Simulation summary

HSE06, on the structure from r2SCANh, of the electrons alone, at long wavelengths gives TiO2-II (space group Pbcn) a HSE06 refractive index of 2.431 and a HSE06-calculated refractive-index anisotropy Δn of 0.199. When TiO2 (anatase, I41/amd) is measured, the refractive index is 2.52 (mean index). When TiO2 (phase not stated) is measured, the size of the birefringence is 0.287 (single crystal).

HSE06, on the structure from r2SCAN+rVV10, of the electrons alone, at long wavelengths gives KGeNbO5 (space group P-1) a HSE06 refractive index of 1.950 and a HSE06-calculated refractive-index anisotropy Δn of 0.112.

HSE06, on the structure from r2SCAN+rVV10, of the electrons alone, at long wavelengths predicts that lithium indium telluride (space group Pmc2_1) has a HSE06 refractive index of 2.489 and a HSE06-calculated refractive-index anisotropy Δn of 0.118.

HSE06, on the structure from r2SCAN+rVV10, of the electrons alone, at long wavelengths gives SnAg2Cl6 (space group P-31m) a HSE06 refractive index of 2.041 and a HSE06-calculated refractive-index anisotropy Δn of 0.042.